Crystal & Case & Functional & Remark & Result \\
\hline
4H-SiC & Sb on the C site, 4H polytype, hexagonal (h) C site, neutral, 1 unpaired electron, 1e20 defects/cm³ & HSE06 (partly with r²SCAN force constants) + T-matrix and Boltzmann transport & the same calculation in r2SCAN missed its lab check; leaves out scattering by the defect's spin or reorientation; from a small supercell, whose images affect the defect strongly & lattice thermal conductivity at 300 K (perpendicular to c) 155 W/(m K); lattice thermal conductivity at 300 K (along c) 138 W/(m K) \\
H interstitial in 1:4:1 (In:Ga:Zn) amorphous In-Ga-Zn oxide & charge +1, as a hydroxyl whose O is bonded to Ga at 1.91 Å, Zn at 2.19 Å, In at 2.37 Å, with the next O 1.72 Å from H & DFT-r2SCAN & a learned potential made the glass; this method's wavenumbers just missed their lab check & harmonic O-H stretch wavenumber 3210 cm-1; O-H bond length 0.989 Å; Bader charge of H 0.60 e \\